First-principles data

Calculations on CsSiH (P2₁/m) with PET-MAD-S 1.6 (machine-learned potential) (remark: without LO-TO splitting) yield a highest phonon wavenumber at q = 0 (without LO–TO splitting) of 1974 cm-1.

With MACE-MPA-0 (machine-learned potential), we obtain for Y3PdAg2 (P4/mmm) (remark: without LO-TO splitting) a highest phonon wavenumber at q = 0 (without LO–TO splitting) of 133 cm-1.

Calculations on AgHg₂LaBi₂ (P3̄m1) with MACE-MPA-0 (machine-learned potential) (remark: without LO-TO splitting) yield a highest phonon wavenumber at q = 0 (without LO–TO splitting) of 95 cm-1.

With DFT-HSE06, we obtain for Sc₃Cu₂Li (P4/mmm) (remark: without LO-TO splitting) a highest phonon wavenumber at q = 0 (without LO–TO splitting) of 363 cm-1.

Calculations on Ga₄AlAs₅ (I4̄) with DFT-PBEsol (remark: without LO-TO splitting) yield a highest phonon wavenumber at q = 0 (without LO–TO splitting) of 345 cm-1.

Calculations on Au3Bi3Te5Se (Cm) with PET-OMAD-S (machine-learned potential) (remark: without LO-TO splitting) yield a highest phonon wavenumber at q = 0 (without LO–TO splitting) of 157 cm-1.

Calculations on Li₂CdSTe (P3m1) with DFT-PBEsol (remark: without LO-TO splitting) yield a highest phonon wavenumber at q = 0 (without LO–TO splitting) of 321 cm-1.

Calculations on ScBiRu₂O₆ (C2/m) with MACE-MPA-0 (machine-learned potential) (remark: without LO-TO splitting) yield a highest phonon wavenumber at q = 0 (without LO–TO splitting) of 837 cm-1.